Computed values

crystal; space group; system; functional; theoretical Eg [eV]
CdK2SiTe4; I-42m; (1 0 0) surface plane, thickness t = 12.7 Å; r²SCAN; 1.7
MgHgZnCdS4; Cm; -; PBEsol+D3(BJ); 1.0
CsAlTe2; C2/c; (100) surface, 11.1 Å film; BLYP; 1.8
TaBa2RbO5; Immm; (1 0 0) surface plane, thickness t = 4.0 Å; HSE03; 3.1